First-principles data

Si dangling bond bonded to two Si atoms and one O atom near the SiO2/strained Si0.75Ge0.25(001) interface, Si0.75Ge0.25 at the in-plane lattice constant of Si, 0.7 Å into the Si0.75Ge0.25 from interface 2, total charge 0, reaction: Si• + H2O → Si-OH + H by HISS + transition-state theory with a kT/h prefactor (remark: one path at one site in one model; the bonds that change differ from those named; the released atom ends up bonded, not free; an end point may not be fully relaxed; only one step of a longer route, starting from an intermediate; not checked against measurements) => log10 of the reverse-reaction rate per second with zero-point vibrational energy correction, 125 °C -1.4, log10 of the reverse-reaction rate per second with zero-point vibrational energy correction, 400 °C 4.7
regular Ge-Ge bond near the nitrogen-incorporated GeO2/Ge(001) interface, 1.1 Å into the Ge from interface 2, total charge 0, reaction: among the atoms of Ge-Ge + NH3, a step that breaks Ge-N, Ge-Ge and N-H and forms Ge-H, Ge-H, Ge-O and Ge-N by RPBE + transition-state theory with a kT/h prefactor (remark: one path at one site in one model; a more direct path may be much lower; an end point may not be fully relaxed; more than one step, with one saddle converged; not checked against measurements) => log10 of the reverse-reaction rate per second with zero-point vibrational energy correction, 125 °C 2.6, log10 of the reverse-reaction rate per second with zero-point vibrational energy correction, 400 °C 7.1
regular Si-Si bond near the SiO2/Si(001) interface (model 3), 1.6 Å into the Si from interface 1, total charge 0, reaction: Si-Si + H2S → Si-SH + H-Si by r2SCAN + transition-state theory with a kT/h prefactor (remark: one path at one site in one model; an end point may not be fully relaxed; more than one step, with one saddle converged; the products have a lower arrangement; not checked against measurements) => log10 of the reverse-reaction rate per second with zero-point vibrational energy correction, 125 °C 0.7, log10 of the reverse-reaction rate per second with zero-point vibrational energy correction, 400 °C 5.9
regular O atom near the interface of Al2O3 on cation-terminated In0.5Ga0.5As(001), 0.8 Å into the amorphous Al2O3 from interface 2, the lower cation-terminated (001) face of In0.5Ga0.5As against Al2O3, total charge +1, reaction: H in a bond of the channel → H on the interface's O by HSE06 + transition-state theory with a kT/h prefactor (remark: one path at one site in one model; the bonds that change differ from those named; the products have a lower arrangement; not checked against measurements) => log10 of the reverse-reaction rate per second with zero-point vibrational energy correction, 125 °C 2.6, log10 of the reverse-reaction rate per second with zero-point vibrational energy correction, 400 °C 7.0
Si dangling bond bonded to two Si atoms and one Ge atom near the SiO2/strained Si0.5Ge0.5(001) interface, Si0.5Ge0.5 at the in-plane lattice constant of Si, 0.8 Å into the Si0.5Ge0.5 from interface 2, total charge 0, reaction: Si-H + HF → Si-F + H2 by r2SCAN + transition-state theory with a kT/h prefactor (remark: one path at one site in one model; not checked against measurements) => log10 of the reverse-reaction rate per second with zero-point vibrational energy correction, 125 °C -8.8, log10 of the reverse-reaction rate per second with zero-point vibrational energy correction, 400 °C 0.3
a Ge dangling bond (backed by two Ge and one Si) near the interface of SiO2 on relaxed Si0.25Ge0.75(001), 0.5 Å into the Si0.25Ge0.75 from interface 2, total charge -1, reaction: Ge-H + H in a bond of the channel → bare Ge + H2 by r2SCAN + transition-state theory with a kT/h prefactor (remark: one path at one site in one model; the bonds that change differ from those named; the products have a lower arrangement; the same calculation in HSE06 missed its lab check) => log10 of the reverse-reaction rate per second with zero-point vibrational energy correction, 125 °C 9.9, log10 of the reverse-reaction rate per second with zero-point vibrational energy correction, 400 °C 11.3
a Si dangling bond (backed by three Si) near the interface of HfO2 on Si(001), 0.7 Å into the Si from interface 2, the lower (001) face of Si against HfO2, total charge 0, reaction: Si• + H2O → Si-OH + H by r2SCAN + transition-state theory with a kT/h prefactor (remark: one path at one site in one model; the bonds that change differ from those named; the released atom ends up bonded, not free; only one step of a longer route, starting from an intermediate; not checked against measurements) => log10 of the reverse-reaction rate per second with zero-point vibrational energy correction, 125 °C -6.7, log10 of the reverse-reaction rate per second with zero-point vibrational energy correction, 400 °C 1.5
regular Si-O bond near the interface of HfO2/SiO2 on Si(110), 1.0 Å into the amorphous SiO2 from interface 1, the upper (110) face of Si against SiO2, total charge 0, reaction: among the atoms of Si-O + H2, a step that breaks H-H and forms O-H and Si-H by r2SCAN + transition-state theory with a kT/h prefactor (remark: one path at one site in one model; a more direct path may be much lower; may include a change elsewhere in the stack; not checked against measurements) => log10 of the reverse-reaction rate per second with zero-point vibrational energy correction, 125 °C 8.6, log10 of the reverse-reaction rate per second with zero-point vibrational energy correction, 400 °C 10.6